Simulation summary

| Formula | Functional | Remark | Result |
|---|---|---|---|
| interface between a-Be0.8Al0.2O1.1 and Si | dielectric-dependent PBE0 | a learned potential made the glass; this method failed its lab check | calculated energy gap of the insulator 8.001 eV |
| Fm-3m HfN(100) contact to I4/mmm Ca2ZnN2(001) | r2SCAN+rVV10 with HSE06 band edges | this method failed a lab check: a barrier's change between two metals on one substrate | electron barrier height 0.55 eV; hole barrier height 1.05 eV |
| CaZrO3(001) covered by Bi(0001) | r2SCAN+rVV10 | - | metal–substrate distance 2.64 Å |
| Y3Si5/InGaP2(110) Schottky junction | r2SCAN meta-GGA | - | interfacial energy per unit area (γ_int) -0.18 J m-2 |